{"compound": "otherwise hydrogen-terminated Si(001) 2x1 surface", "system": "reaction Cl* + H* → HCl(g) (recombinative desorption) with one atom from each of two neighbouring top atoms that aren't dimerised (GeH-Cl and GeH-H), 2.36 nm² cell", "method": "transition-state theory on RPBE//r2SCAN+rVV10", "remark": "r2SCAN+rVV10 missed its lab check on barriers; a higher saddle may lie on the way; a lower path may exist; the surface rearranged as it relaxed", "base-10 logarithm of the barrier-crossing rate constant in s⁻¹ at 400 °C": 1.4, "base-10 logarithm of the barrier-crossing rate constant in s⁻¹ at 600 °C": 4.0, "base-10 logarithm of the barrier-crossing rate constant in s⁻¹ at 800 °C": 5.7, "base-10 logarithm of the barrier-crossing rate constant in s⁻¹ at 1000 °C": 6.9}
{"compound": "otherwise hydrogen-terminated Si(001) 2x1 surface", "system": "reaction GeCl4(g) → GeCl3* + Cl* (dissociative adsorption; GeCl3 goes to the Si atom and Cl to the Ge atom) at neighbouring atoms of two dimers in one row (bare Si and bare Ge), 2.36 nm² cell", "method": "transition-state theory on r2SCAN+rVV10", "remark": "this method missed its lab check on barriers; a lower path may exist", "log10 k (s⁻¹) for barrier crossing from the adsorbed state, 800 °C": 11.6, "log10 k (s⁻¹) for barrier crossing from the adsorbed state, 1000 °C": 11.7}
{"compound": "amorphous SiO2 with an areal OH density of 4.1 groups/nm²", "system": "reaction (O)2Hf(NEtMe)2* + H2O → (O)2Hf(NEtMe)(OH)* + HNEtMe (co-reactant's ligand exchange; following O-H* + Hf(NEtMe)4 → O-Hf(NEtMe)3* + HNEtMe and then O-H* + O-Hf(NEtMe)3* → (O)2Hf(NEtMe)2* + HNEtMe; the grafted Hf is bonded to two O of the surface), 1.45 nm² cell", "method": "transition-state theory on ωB97M-V//r2SCAN+rVV10", "remark": "r2SCAN+rVV10 missed its lab check on barriers; one patch of a glass that a learned potential made; the products lie above the transition state; the reference surface relaxed to a lower form", "log10 k (s⁻¹) for barrier crossing from the adsorbed state, 100 °C": 9.2, "log10 k (s⁻¹) for barrier crossing from the adsorbed state, 200 °C": 9.8, "log10 k (s⁻¹) for barrier crossing from the adsorbed state, 300 °C": 10.3, "log10 k (s⁻¹) for barrier crossing from the adsorbed state, 400 °C": 10.6}